Simulation summary

## Zr<sub>3</sub>Au<sub>2</sub>Cd [P4/mmm]
HSE06 results
N(E) within ~0.2 eV of E<sub>F</sub>: 0.794 states/eV per atom
elastic stiffness constant C<sub>11</sub>: 82.49 GPa
elastic stiffness constant C<sub>12</sub>: 144.4 GPa
elastic stiffness constant C<sub>13</sub>: 107.8 GPa
elastic stiffness constant C<sub>33</sub>: 162.7 GPa
elastic stiffness constant C<sub>44</sub>: 71.77 GPa

## Ti<sub>3</sub>WNi<sub>2</sub> [P4/mmm], in the unit cell of Ti<sub>3</sub>WIr<sub>2</sub>
LDA results
N(E) within ~0.2 eV of E<sub>F</sub>: 1.237 states/eV per atom

## W<sub>2</sub>MoSi [Ama2]
LDA results
remark: doubtful
N(E) within ~0.2 eV of E<sub>F</sub>: 0.438 states/eV per atom

## ZrHfAlC [P-3m1]
HSE06 results
N(E) within ~0.2 eV of E<sub>F</sub>: 0.238 states/eV per atom